1. ErPtSb (F-43m): r2SCAN meta-GGA Bader volume averaged over Er sites 15.8 Å³, Bader volume averaged over Pt sites 26.0 Å³, Bader volume averaged over Sb sites 27.8 Å³